Simulation summary

alpha-cristobalite SiO2 (101) surface, single silanol coverage 4.9 /nm², reaction Sn-O-H* + HfCl4 → Sn-O-HfCl3* + HCl (next cycle's ligand exchange; following O-H* + SnCl4 → O-SnCl3* + HCl and then O-SnCl3* + H2O → O-SnCl2(OH)* + HCl and then O-SnCl2(OH)* + H2O → O-SnCl(OH)2* + HCl and then O-SnCl(OH)2* + H2O → O-Sn(OH)3* + HCl; the grafted Sn is bonded to one O and one OH of the surface), 1.63 nm² surface cell; r2SCAN+rVV10 (remark: this method missed its lab check on barriers; a lower path may exist); Ea (relative to the adsorbed state) 1.07 eV; transition-state energy relative to the separated reactants -0.75 eV; Eb,rev referenced to the adsorbed products 0.00 eV; overall kinetic barrier for reaction and desorption (largest cumulative climb between any state and a later one) 1.49 eV
H-covered Si(111), reaction BH3(g) + H* → BH2* + H2(g) (exchange with a surface group; the two bonds swap partners) at a surface Si atom, 1.15 nm² cell; ωB97M-V//r2SCAN+rVV10 with a CCSD(T) cluster correction (remark: not checked against measurements; a higher saddle may lie on the way; no saddle was found); Ea (relative to the adsorbed state) 0.67 eV